We ran DFT-r2SCAN on CsLaHg2Cd2 in P63/mmc and found that its mean atomic volume is 34.0 A^3/atom.